Calculated properties

U₂CrCs₂S₆ [C2/m, monoclinic] was studied in HSE, where its theoretical band gap equals 1.48 eV.
Within r²SCAN+U, Cr₂FeRbO₈ [Pnma, orthorhombic] is found to have a theoretical band gap of 2.38 eV.
Mg2Bi [P4/nmm] was studied in r²SCAN+rVV10, where its theoretical band gap equals 0.00 eV.
Within r²SCAN, Ni₅FeV₂ [Pbam, orthorhombic] is found to have a theoretical band gap of 0.00 eV.
Within r²SCAN, V12Sn3Bi [Pmmm] is found to have a theoretical band gap of 0.00 eV.
K2NaInBi2 [Ibam] was studied in r²SCAN+rVV10, where its theoretical band gap equals 0.53 eV.
PtCuLa₄Ra₂O₁₀ [Cmmm, orthorhombic] was studied in HSE, where its theoretical band gap equals 3.27 eV.
Th2NpN5 [C2/c] was studied in r²SCAN, where its theoretical band gap equals 0.76 eV.
GaWNb₁₄ [P4/mmm, tetragonal] was studied in r²SCAN, where its theoretical band gap equals 0.00 eV.
CaRb₆Cl₈ [R-3, rhombohedral] was studied in HSE, where its theoretical band gap equals 6.22 eV.
Within HSE, C₂₄H₃₀N₄NiO₂ [P-1, triclinic] is found to have a theoretical band gap of 3.45 eV.
In₂ZnTe₄ [P-42m, tetragonal] was studied in HSE, where its theoretical band gap equals 1.53 eV. Measurements on In2ZnTe4 (phase not stated) find a band gap of 1.35 eV (300 K, indirect, unpolarized, reflection).
Pd₉Hf₂Te [P4/mmm, tetragonal] was studied in r²SCAN, where its theoretical band gap equals 0.00 eV.
Fe₂P₂O₇ [P-1, triclinic] was studied in HSE, where its theoretical band gap equals 4.21 eV.
InCo₄Zr [F-43m, cubic] was studied in r²SCAN, where its theoretical band gap equals 0.00 eV.
Within r²SCAN, AlPt₃Mn₂ [Cmmm, orthorhombic] is found to have a theoretical band gap of 0.00 eV.
Within HSE, TeSe₂ [R-3m, rhombohedral] is found to have a theoretical band gap of 0.38 eV.
Within r²SCAN, MgPd2In [Cmcm] is found to have a theoretical band gap of 0.00 eV.
Within r²SCAN, Ca3Ag2Al9 [Immm] is found to have a theoretical band gap of 0.00 eV.
Within r²SCAN+rVV10, ordered LiI₀.₂₅Br₀.₂₅Cl₀.₅ [Pmn2₁, orthorhombic] is found to have a theoretical band gap of 5.31 eV.
Within r²SCAN, TlInSe₂O₈ [C2/m, monoclinic] is found to have a theoretical band gap of 3.44 eV.
LuScO2 [R-3m] was studied in HSE, where its theoretical band gap equals 0.00 eV.
Within HSE, ordered LiMg₀.₅Cd₀.₅As [P-4m2, tetragonal] is found to have a theoretical band gap of 1.56 eV.
Within HSE, Co₂Nd₅O₁₂ [P1, triclinic] (remark: 4f levels left out) is found to have a theoretical band gap of 1.85 eV.